{"formula": "SnF4(001) facet", "case": "ligand transfer F* + BCl3 → Cl* + BFCl2, which hands Cl to a top Sn atom (originally bonded to 6 F; already with 2 Cl in place of as many F), simulation cell with a 1.65 nm² cross-section parallel to the surface", "xc": "r2SCAN+rVV10", "remark": "this method missed its lab check on barriers", "ΔE‡ relative to the adsorbed state [eV]": 0.60, "ΔETS (relative to the separated reactants) [eV]": 0.29, "activation energy of the reverse reaction, measured from the adsorbed products [eV]": 0.04}
{"formula": "Mo(110) with 0.9 I/nm² on the terrace", "case": "etch step *MoI + *I → MoI2(g) (the Mo is an adatom, and takes I from the terrace), simulation cell with a 1.12 nm² cross-section parallel to the surface", "xc": "rev-vdW-DF2//r2SCAN+rVV10", "remark": "not checked against measurements; a higher saddle may lie on the way", "activation barrier [eV]": 0.30, "activation energy of the reverse reaction, measured from the adsorbed products [eV]": 0.11}
{"formula": "OH-terminated a-SiO2, 4.1 OH/nm²", "case": "etch step (*O)2Si(OH)2 + HF(g) → (*O)SiF(OH)2 + *OH (HF breaking the Si-O back bond), initial Si site coordination: 4 O at 1.60/1.63/1.64/1.64 Å, A_cell = 1.45 nm²", "xc": "RPBE//r2SCAN+rVV10", "remark": "r2SCAN+rVV10 missed its lab check on barriers; one patch of a glass that a learned potential made; one site of one small amorphous model; the surface is metastable, as it has a lower form", "ΔE‡ relative to the adsorbed state [eV]": 1.44, "activation energy of the reverse reaction [eV]": 1.16}
{"formula": "α-Al2O3(0001) slab with a fluorinated surface holding 10.2 F per nm²", "case": "ligand transfer F* + HI → I* + HF, which hands I to a top Al atom (originally bonded to 2 O and 2 F), simulation cell with a 1.37 nm² cross-section parallel to the surface", "xc": "rev-vdW-DF2//r2SCAN+rVV10", "remark": "r2SCAN+rVV10 missed its lab check on barriers; a lower path may exist; the starting site has a lower form", "ΔE‡ relative to the adsorbed state [eV]": 0.43, "ΔETS (relative to the separated reactants) [eV]": 0.20, "activation energy of the reverse reaction, measured from the adsorbed products [eV]": 0.05}
{"formula": "(110) face of InAs with no preadsorbed species", "case": "etch step CH2F2(g) → CH2F (on 1 As) + F (on 1 In) (CH2F2 breaking its C-F bond), computational cell spanning 1.57 nm² in the surface plane", "xc": "HSE06-D3(BJ)//r2SCAN+rVV10", "remark": "not checked against measurements", "intrinsic activation barrier (referenced to the adsorbed reactants) [eV]": 1.11, "ΔETS vs. isolated reactants [eV]": 0.78, "reverse barrier height [eV]": 1.43, "overall activation energy (maximum energy increase from any state to any subsequent state) [eV]": 1.11}
{"formula": "otherwise clean Ge (001)-2×1 surface with −3.0% in-plane lattice strain", "case": "reaction SiH2* → SiH* + H* (decomposition of an adsorbed fragment; the group's H moves to a surface Ge atom that is bonded to its site) bridging neighbouring atoms of two dimers in one row (Ge and Ge), cell cross-section 2.41 nm² parallel to the surface", "xc": "r2SCAN+rVV10", "remark": "this method missed its lab check on barriers; a state with two lone dangling bonds may have a lower, spin-polarized form", "activation barrier [eV]": 1.17, "activation energy of the reverse reaction [eV]": 0.69}
{"formula": "H-Si(100) surface (2×1, 1 H on each dimer atom)", "case": "etch step (*Si)2(*SiH)Si• + HCl(g) → (*Si)2(*SiH)SiCl + H(g) (the dangling bond taking Cl from HCl), computational cell spanning 1.18 nm² in the surface plane", "xc": "HSE06-D3(BJ)//r2SCAN+rVV10 with a ωB97M-V cluster correction", "remark": "r2SCAN+rVV10 missed its lab check on barriers; semilocal DFT tends to lower or remove radicals' barriers", "intrinsic activation barrier (referenced to the adsorbed reactants) [eV]": 0.97, "ΔETS vs. isolated reactants [eV]": 0.80, "activation energy of the reverse reaction starting from the adsorbed products [eV]": 0.53, "effective barrier (largest energy rise from an earlier to a later state along the pathway, including desorption) [eV]": 0.97}
{"formula": "otherwise bare GaAs(111)A-(2 × 2) surface", "case": "reaction H2(g) + CH3* → H* + CH4(g) (exchange with a surface group; the molecule's H atom bonds to the surface group's C atom, and the rest of the molecule stays on the surface) at a surface Ga atom, co-adsorbed H on an adjacent As, slab supercell with 1.66 nm² surface area per side", "xc": "RPBE//r2SCAN+rVV10", "remark": "not checked against measurements", "transition-state energy relative to the adsorbed state [eV]": 1.58, "energy of the transition state above the separated reactants [eV]": 1.62, "reverse reaction barrier relative to the adsorbed product state [eV]": 2.01, "overall reaction barrier, maximum energy rise from any state to a subsequent state, including product desorption [eV]": 1.62}
{"formula": "amorphous InGaZnO4 with 6.9 OH per nm²", "case": "reaction O-ZnMe* + H2O → O-Zn(OH)* + CH4 (co-reactant's ligand exchange; following O-H* + ZnMe2 → O-ZnMe* + CH4; the grafted Zn is bonded to two O of the surface), 1.16 nm² cell", "xc": "rev-vdW-DF2//r2SCAN+rVV10", "remark": "r2SCAN+rVV10 missed its lab check on barriers; a lower path may exist; one patch of a glass that a learned potential made; the barrier may be largely the molecule's release from another site", "transition-state energy above the adsorbed reactants [eV]": 1.43, "ΔETS (vs. separated reactants) [eV]": 0.57, "reverse barrier height measured from the adsorbed product state [eV]": 0.92}
{"formula": "otherwise adsorbate-free InP(110) surface", "case": "reaction H2(g) + Cl* → H* + HCl(g) (exchange with a surface group; the molecule's H atom bonds to the surface group's Cl atom, and the rest of the molecule stays on the surface) at a surface In atom, co-adsorbed H on an adjacent P, slab supercell with 1.47 nm² surface area per side", "xc": "ωB97M-V//r2SCAN+rVV10", "remark": "not checked against measurements; the products lie above the transition state; the saddle covers only part of the step", "activation energy relative to the initial point of the path [eV]": 0.58, "energy of the transition state above the separated reactants [eV]": 0.43, "overall reaction barrier, maximum energy rise from any state to a subsequent state, including product desorption [eV]": 1.36}
{"formula": "otherwise bare AlN(11-20) surface", "case": "reaction H2O(g) + H* → OH* + H2(g) (exchange with a surface group; the molecule's H atom bonds to the surface group's H atom, and the rest of the molecule stays on the surface) at a surface Al atom, calculated in a cell of 1.07 square nanometers", "xc": "HSE06-D3(BJ)//r2SCAN+rVV10", "remark": "not checked against measurements; a lower path may exist; the saddle may be that of another motion", "transition-state energy above the adsorbed reactants [eV]": 1.46, "ΔETS (vs. separated reactants) [eV]": -0.60, "reverse barrier height measured from the adsorbed product state [eV]": 0.19, "effective barrier with desorption included (largest climb from any state to a later one along the reaction path) [eV]": 1.57}
{"formula": "Si0.5Ge0.5(100) terminated by Si(OH)–Ge(H) dimers, on alternate sides of the row", "case": "etch step (*GeH)(*Si)2Si(OH) + H2O(g) → (*GeH)(*Si)Si(OH)2 + *SiH (H2O breaking the Si-Si back bond), site Si initially bonded to O (1.66 Å), Si (2.35 Å), Si (2.37 Å) and Ge (2.47 Å), 1.22 nm² cell", "xc": "ωB97M-V//r2SCAN+rVV10 with a CCSD(T) cluster correction", "remark": "r2SCAN+rVV10 missed its lab check on barriers; one random arrangement of the alloy", "ΔE‡ relative to the adsorbed state [eV]": 1.80, "ΔETS (relative to the separated reactants) [eV]": 1.20, "activation energy of the reverse reaction [eV]": 1.75}
{"formula": "bare GaSb(110)", "case": "reaction Al(CH3)3(g) → Al(CH3)2* + CH3* (dissociative adsorption; Al(CH3)2 goes to the Sb atom and CH3 to the Ga atom) at two bonded surface atoms (bare Ga and bare Sb), cell cross-section 1.58 nm² parallel to the surface", "xc": "RPBE//r2SCAN+rVV10", "remark": "r2SCAN+rVV10 missed its lab check on barriers", "transition-state energy relative to the adsorbed state [eV]": 0.03, "energy of the transition state above the separated reactants [eV]": 0.31, "activation energy of the reverse reaction [eV]": 0.20, "overall activation energy, largest rise from any state to a later one [eV]": 0.31}
{"formula": "hydroxylated wurtzite ZnO(10-10), with 3.0 terminal OH, 3.0 bridging OH and 3.0 H2O per nm²", "case": "etch step *Zn + *OH + HF(g) + H2O(g) → *Zn-F + H2O(g) + H2O(g) (HF turning OH into H2O, with H2O as the proton's relay), 1.34 nm² cell", "xc": "rev-vdW-DF2//r2SCAN+rVV10", "remark": "not checked against measurements", "intrinsic activation barrier (referenced to the adsorbed reactants) [eV]": 0.32, "ΔETS vs. isolated reactants [eV]": -0.98, "activation energy of the reverse reaction starting from the adsorbed products [eV]": 0.23, "effective barrier (largest energy rise from an earlier to a later state along the pathway, including desorption) [eV]": 1.01}
{"formula": "3C-SiC(001)-2×1, otherwise covered with H", "case": "reaction H(g) + CH3* → CH4(g) (abstraction by a radical) at a surface Si atom, co-adsorbed H on an adjacent Si, slab supercell with 1.52 nm² surface area per side", "xc": "rev-vdW-DF2//r2SCAN+rVV10", "remark": "r2SCAN+rVV10 missed its lab check on barriers; a higher saddle may lie on the way; the surface has already gained unpaired spins", "transition-state energy relative to the adsorbed state [eV]": 1.27}
{"formula": "ScF3(100) at its fivefold site", "case": "ligand transfer F* + SiCl4 → Cl* + SiFCl3, which hands Cl to a top Sc atom (originally bonded to 5 F), 1.62 nm² cell", "xc": "rev-vdW-DF2//r2SCAN+rVV10", "remark": "r2SCAN+rVV10 missed its lab check on barriers", "ΔE‡ relative to the adsorbed state [eV]": 0.35, "ΔETS (relative to the separated reactants) [eV]": -0.17, "activation energy of the reverse reaction, measured from the adsorbed products [eV]": 0.40}
{"formula": "a-AlOF", "case": "ligand transfer F* + Zn(CH3)2 → CH3* + ZnF(CH3), which hands CH3 to a top Al atom (originally bonded to 4 F and 2 O), simulation cell with a 1.39 nm² cross-section parallel to the surface", "xc": "RPBE//r2SCAN+rVV10", "remark": "r2SCAN+rVV10 missed its lab check on barriers; a higher saddle may lie on the way; a lower path may exist; one site of one small amorphous model; the barrier may be largely the molecule's release from another site; the starting site has a lower form", "ΔE‡ relative to the adsorbed state [eV]": 1.20, "ΔETS (relative to the separated reactants) [eV]": 1.72, "activation energy of the reverse reaction, measured from the adsorbed products [eV]": 0.77}
{"formula": "β-Si3N4(0001) with 6.0 NH2 and 6.0 NH per nm²", "case": "reaction N-H* + SiH2Me2 → N-SiHMe2* + H2 (first ligand exchange), 1.50 nm² cell", "xc": "HSE06-D3(BJ)//r2SCAN+rVV10 with a ωB97M-V cluster correction", "remark": "r2SCAN+rVV10 missed its lab check on barriers", "transition-state energy above the adsorbed reactants [eV]": 1.59, "ΔETS (vs. separated reactants) [eV]": 1.20, "reverse barrier height measured from the adsorbed product state [eV]": 2.05, "effective barrier with desorption included (largest climb from any state to a later one along the reaction path) [eV]": 1.59}
{"formula": "Ti(0001) with 0.8 Br/nm² on the terrace", "case": "etch step *TiBr + *Br → TiBr2(g) (the Ti is an adatom, and takes Br from the terrace), simulation cell with a 1.19 nm² cross-section parallel to the surface", "xc": "RPBE//r2SCAN+rVV10", "remark": "not checked against measurements; a higher saddle may lie on the way; a lower path may exist; its electronic state is in doubt; other bonds change too; r2SCAN+rVV10's magnetism here may be an artefact", "activation barrier [eV]": 0.11, "activation energy of the reverse reaction, measured from the adsorbed products [eV]": 0.09}
{"formula": "GaN(0001):F (3 F per 4 top Ga)", "case": "ligand transfer F* + Hacac → acac* + HF, which hands acac to a top Ga atom (originally bonded to 3 N and 3 F), simulation cell with a 1.40 nm² cross-section parallel to the surface", "xc": "HSE06-D3(BJ)//r2SCAN+rVV10", "remark": "r2SCAN+rVV10 missed its lab check on barriers; a higher saddle may lie on the way; other bonds change too; the barrier may be largely the molecule's release from another site; the polar slab has an unscreened field", "ΔE‡ relative to the adsorbed state [eV]": 0.48, "ΔETS (relative to the separated reactants) [eV]": -2.61, "activation energy of the reverse reaction, measured from the adsorbed products [eV]": 0.39}
{"formula": "HfSiO4 (amorphous)", "case": "reaction Si-O + CH3OH → Si-OCH3 + H-O of one molecule with one Si-O bond, one site chosen for a low-lying TS, bond length 1.6 Å, attacked Si neighbors: 4 O, leaving O neighbors: 1 Si + 1 Hf, Si–O–Hf angle: 151°", "xc": "r2SCAN+rVV10", "remark": "barely checked against measurements; a learned potential made the glass; other bonds change too; probably about 0.2 eV too low, to judge by coupled cluster on molecules; the search is unsure in glasses with a metal; includes the molecule's move from another atom, where it may react more easily; the attacked bond doesn't fully break", "activation energy relative to the molecule's lowest-energy state next to the bond [eV]": 1.41}
{"formula": "Si2N2O (amorphous, surface groups per nm²: 1.7 NH2, 3.4 OH, 3.4 NH)", "case": "etch step (*NH)2(*O)SiF + HF(g) → (*NH)2SiF2 + *OH (HF breaking the Si-O back bond, with a neighbouring group of the surface as the proton's relay), Si center with initial d(Si–F) = 1.59 Å, d(Si–O) = 1.64 Å and d(Si–N) = 1.69, 1.71 Å, breaking the 1.64 Å bond, cell area 1.18 nm²", "xc": "r2SCAN+rVV10", "remark": "this method missed its lab check on barriers; its edge-sharing tetrahedra may be unusually reactive; one patch of a glass that a learned potential made; one site of one small amorphous model; the surface is metastable, as it has a lower form", "intrinsic activation barrier (referenced to the adsorbed reactants) [eV]": 1.77, "ΔETS vs. isolated reactants [eV]": 0.78, "reverse barrier height [eV]": 1.54, "overall activation energy (maximum energy increase from any state to any subsequent state) [eV]": 1.77}
{"formula": "amorphous Y2O3", "case": "reaction Y-O + NH3 → Y-NH2 + H-O of one molecule with one Y-O bond, at one 2.21 Å bond picked as typical, with the attacked Y bonded to 6 O, and the leaving O to 4 Y at angles of 94°, 106° and 132° to the bond", "xc": "rev-vdW-DF2 on r2SCAN+rVV10 geometries", "remark": "barely checked against measurements; a learned potential made the glass; other bonds change too; probably about 0.2 eV too low, to judge by coupled cluster on molecules; the search is unsure in glasses with a metal; the highest of 2 saddles; includes the molecule's move from another atom, where it may react more easily; the attacked bond doesn't fully break", "activation energy relative to the molecule's lowest-energy state next to the bond [eV]": 1.08}
{"formula": "anatase TiO2(001) with a terminal hydroxyl coverage of 4.7 OH/nm²", "case": "reaction O-H* + ZrCl4 → O-ZrCl3* + HCl (first ligand exchange), cell cross-section 1.28 nm² parallel to the surface", "xc": "RPBE//r2SCAN+rVV10", "remark": "r2SCAN+rVV10 missed its lab check on barriers", "transition-state energy relative to the adsorbed state [eV]": 0.44, "energy of the transition state above the separated reactants [eV]": 1.03, "overall reaction barrier, maximum energy rise from any state to a subsequent state, including product desorption [eV]": 1.03}